Simulation summary

Sc8CoIr [P-1] | BLYP (remark: doubtful: it includes the strain energy of another functional's geometry) | formation energy -0.37 eV/atom
Rh5Pd [P4/mmm] | DFT (r2SCAN) | formation energy 0.03 eV/atom